Calculated properties

- ordered AlSb0.125As0.875 (space group #216), Al-site In (InAl), ordered-alloy host, Wyckoff position 16e, coordinated by 4 As atoms (mean bond length 2.48 Å): r²SCAN with HSE06 band edges only stable charge state 0.00 e
- single antimony adatom at an A-type step, with its square microfacet, on Ir(111): transition-state theory on RPBE with r²SCAN+rVV10's prefactor (remark: the same calculation in r2SCAN+rVV10 missed its lab check on barriers) periphery-diffusion hopping rate per path along the foot of the step at 25 °C 10 s⁻¹, periphery-diffusion hopping rate per path along the foot of the step at 100 °C 2100 s⁻¹, periphery-diffusion hopping rate per path along the foot of the step at 250 °C 880000 s⁻¹, periphery-diffusion hopping rate per path along the foot of the step at 400 °C 2.5e+07 s⁻¹
- isolated H adatom on W(211): transition-state theory on PBEsol (remark: the same calculation in r2SCAN+rVV10 missed its lab check on barriers) hopping rate per path in the second easiest direction at 25 °C 35 s⁻¹, hopping rate per path in the second easiest direction at 100 °C 7300 s⁻¹, hopping rate per path in the second easiest direction at 250 °C 3.3e+06 s⁻¹, hopping rate per path in the second easiest direction at 400 °C 1e+08 s⁻¹
- ZrAl (space group #63), defect pair of a C interstitial and a missing Zr atom (C_i–v_Zr), in a hole beside the vacant site: RPBE (remark: not checked against measurements) formation energy relative to that of another arrangement of the same pair -0.62 eV, formation energy above that of the most favorable C site, at the Zr-rich extreme where the formation energy of a native defect falls to zero 3.12 eV, formation energy above that of the most favorable C site, at the Al-rich extreme where the formation energy of a native defect falls to zero 1.94 eV, defect formation energy relative to the lowest-energy C site, with chemical potentials halfway between their extremes 2.53 eV
- gas-phase dissociation Ti(CH2tBu)Cl3⁺ → Ti(CH2tBu)Cl2 + Cl⁺: ωB97M-V//ωB97X-D3(BJ) (remark: not checked against measurements; the ion is at best metastable) fragmentation energy at 0 K 7.94 eV
- a shorted capacitor of polar (Pca21) Hf0.5Zr0.5O2 (001) between Ta-ended TaN(111) electrodes, 8 cation planes thick, ordered alloy, rock-salt TaN strained to fit the film, abrupt single-domain model, polarization counted from cubic fluorite, with 1/2 O added and 1/2 H added for each outermost cation at its top interface, polarized toward the top interface: LDA on r²SCAN+rVV10 geometries (remark: not checked against measurements; an electrode reconstructed; an electrode reconstructed in the reference capacitor; includes any change in the interface's reconstruction) energy of OH addition to the stoichiometric interface with respect to O2 and H2 at 0 K, uncorrected -5.65 eV per OH added
- added Ba atom in a-La2O3, midgap Fermi level: PBEsol on r²SCAN geometries (remark: not checked against measurements; a learned potential made the glass) ground-state charge state 2 e
- (001) facet of SnF4, reaction Sn(CH3CN)* + 4 F* → Sn vacancy + SnF4(CH3CN)(g) at a top Sn atom (originally bonded to 6 F), 1.65 nm² slab cell: HSE06-D3(BJ)//r²SCAN+rVV10 (remark: not checked against measurements) ΔE_des of the etch product 4.07 eV
- AlN, Al-site Cr (CrAl), charge +2, spin 1/2, about Cs symmetry, nucleus: N with 1 Cr at 1.81 Å and 3 Al at 1.97 to 1.98 Å, 1.81 Å from the atom with the most spin: HSE06 site-projected net spin of p character (PAW sphere) -0.020 electrons
- reaction Ni(tmeda)Cl2* + SiI3* → Ni(tmeda)Cl* + SiClI3* on Ni/Si-terminated NiSi(010) (axes b < a < c), tmeda: tetramethylethylenediamine: harmonic transition-state theory on rev-vdW-DF2 (remark: this method missed its lab check on barriers; an adsorbate has partly split; the surface itself rearranges; a reactant or product has no intact minimum; further bonds break past the saddle) log10(k_f/s⁻¹) at 200 °C, per site at unit coverages 5.1, log10(k_f/s⁻¹) at 300 °C, per site at unit coverages 6.4, log10(k_f/s⁻¹) at 400 °C, per site at unit coverages 7.2
- Si(111) (top Si atoms each bonded to one OH) after replacing 5.2 OH/nm² with F, 1.15 nm² slab cell: RPBE//r²SCAN+rVV10 (remark: r2SCAN+rVV10 missed its lab check on level shifts) ΔV_vac relative to the unmodified surface, referenced to the bulk-like potential in the slab interior 1.28 eV
- MoSi2 (space group #139), O interstitial migration, slowest axis ∥ [001]: RPBE + harmonic transition-state theory on rescaled r²SCAN geometries and vibrations (remark: not checked against measurements) common logarithm of the diffusion constant in m² s⁻¹ at 100 °C -18.7, common logarithm of the diffusion constant in m² s⁻¹ at 400 °C -12.9, common logarithm of the diffusion constant in m² s⁻¹ at 800 °C -10.4, effective activation energy of diffusivity, −k_B d(ln D)/d(1/T), at 400 °C 0.94 eV, log₁₀ of the diffusivity prefactor in m²/s at 400 °C -5.9
- amorphous In-Ga-Zn oxide (In:Ga:Zn = 3:1:2), O atom (neighbours Zn at 1.98 Å (which has 5 O), In at 2.06 Å (5 O), In at 2.18 Å (5 O); 3.78 Å from the defect) at an O vacancy with one H 4.4 Å away (charge -1; as H on metal; the missing O was bonded to 3 In; the metals nearest to the vacant site are In at 1.5 Å, In at 2.2 Å, Ga at 2.5 Å, In at 2.7 Å and In at 3.5 Å): HSE06 on r²SCAN geometries (remark: such values missed their lab check; a learned potential made the glass; it may ionize in a larger cell; metals trap two of the electrons, and in HSE06 such forms are almost never as stable as charge +1; includes a lasting rearrangement of the glass) ¹⁷O QCC (C_Q) 5.57 MHz, η_Q 0.53
- a-In-Zn-O (cation ratio In:Zn = 5:1), O atom (bonded to 3 In and 1 Zn; 3.04 Å from the defect) at an O vacancy (charge 0; the missing O was bonded to 1 In and 2 Zn; nearest metals Zn at 1.6 Å, Zn at 1.6 Å, In at 1.8 Å, In at 3.1 Å and In at 3.6 Å): r²SCAN (remark: such values missed their lab check; a learned potential made the glass) ¹⁷O QCC (C_Q) -2.61 MHz, η_Q 0.42
- bilayer of SnSSe (Se-Sn-S from the bottom) on SnSSe (S-Sn-Se from the bottom) in AbC AcB stacking, stacking written from the bottom layer up, anion sites capitalized: HSE06 on r²SCAN+rVV10 geometries (remark: not checked against measurements) VBM vs. upper vacuum level (at 0.08 of Γ→M) -6.854 eV, wavefunction weight on layer 1 from the bottom at the valence band edge E_v 51 %, wavefunction weight on layer 2 from the bottom at the valence band edge E_v 49 %, energy of the conduction band bottom at M with the top-side vacuum level set to zero -5.292 eV, layer-resolved CBM weight (layer 1, numbered bottom to top) 42 %, layer-resolved CBM weight (layer 2, numbered bottom to top) 58 %
- reaction Ni(tmeda)Cl2* → Ni(CH3N(CH2)CH2CH2N(CH3)CH3)Cl2* + H* on Al/Ni-terminated NiAl(110), tmeda: tetramethylethylenediamine: harmonic transition-state theory on r²SCAN+rVV10//rev-vdW-DF2 (remark: the same calculation in rev-vdW-DF2 missed its lab check on barriers; may be bound too weakly, as this method favours another spin; the barrier may be too low, as DFT didn't follow the whole path) log10 of the reverse rate constant in s⁻¹ at 300 °C, per site at unit coverages -0.7
- In-Ga-Zn oxide (amorphous, 2:1:2 metal atomic ratio), In atom (bonded to 6 O; 3.27 Å from the defect) at interstitial H (charge -1; as H on metal; nearest metals Zn at 1.6 Å, Ga at 1.8 Å, In at 2.8 Å, In at 3.1 Å and In at 3.3 Å): r²SCAN (remark: not checked against measurements; a learned potential made the glass; usually not the lowest form at this charge; without the cell's charged background, about 0.2 eV higher per unit of positive charge; with the core hole its sign may differ) initial-state ΔBE(In 1s) vs. the In mean in the defect-free film 0.38 eV, change in the atom's initial-state In 1s binding energy on introducing the defect 0.03 eV
- fcc Cu Σ17(410)[001] STGB with a solute Au atom, 1 solute atom per 0.79 nm²: RPBE (remark: only its sign in r2SCAN was checked against measurements) ΔW_sep per solute atom (Rice-Wang), solute at the most stable site of either fracture surface, negative for embrittlement -0.04 eV
- inward diffusion of B at the Nb(110) surface, 1.6 B atoms/nm², from its most stable site up to 2.15 Å deep to that 2.15 to 4.3 Å deep: RPBE on rescaled rev-vdW-DF2 geometries (remark: not checked against measurements) ZPE-uncorrected overall barrier 1.35 eV
- reaction 17/8 Mo5Si3(s) + Mo(PF3)6(g) → 15/8 Mo3Si(s) + 6 MoP(s) + 9/2 SiF4(g): r²SCAN+rVV10//rev-vdW-DF2 (remark: this method missed its lab check, putting depositions too far uphill) ΔE_elec of reaction -16.38 eV, reaction free energy ΔG(T = 200 °C, p_i = 1 bar for each gas) -18.72 eV, reaction free energy ΔG(T = 300 °C, p_i = 1 bar for each gas) -19.16 eV, reaction free energy ΔG(T = 400 °C, p_i = 1 bar for each gas) -19.60 eV
- gas-phase dissociation Ti(NHMe)(NMe2)3 → Ti(NHMe)(NMe2)2 + NMe2: r²SCAN-D4//ωB97X-D3(BJ) (remark: not checked against measurements) dissociation energy at 0 K 3.30 eV
- α-cristobalite SiO2(101) with 4.9 single silanols per nm², band of the O-H stretch of weakly hydrogen-bonded OH bonded to Si (one mode per cell) at the reacting site before the step O-Ru(EtCp)* + N2H4 → O-Ru(NHNH2)* + EtCpH (earlier: Ru(EtCp)(dmpd) binds at O-H and loses dmpd as Hdmpd; dmpd = 2,4-dimethylpentadienyl), 1.6 nm² cell: rev-vdW-DF2 (remark: not checked against measurements) integrated IR absorption intensity per cell, polarised along the surface normal 9.1 km/mol
- vacuum-separated ZrO2 (100) slab containing 6 cation planes and constructed from the antipolar orthorhombic structure (space group Pbca), indexing cell: 10.1 × 5.3 × 5.1 Å, adsorbate: O (as peroxide), coverage per face: 2 O per 27 Å² cell: LDA on r²SCAN+rVV10 geometries (remark: not checked against measurements; the bare film is only metastable) energy of the peroxide-bearing film minus that of the bare film and the O2 consumed, per added O -0.224 eV
- beta-Si3N4, Si-site Re (ReSi), charge +2, spin 1/2, about Cs symmetry, nucleus: Si with 4 N at 1.70 to 1.78 Å, 3.03 Å from the atom with the most spin, mean of 2 alike: HSE06 local spin population from Voronoi analysis 0.010 electrons, PAW-sphere s spin population of the atom 0.003 electrons, site-projected net spin of p character (PAW sphere) 0.007 electrons, d contribution to the site's PAW-sphere spin magnetisation 0.001 electrons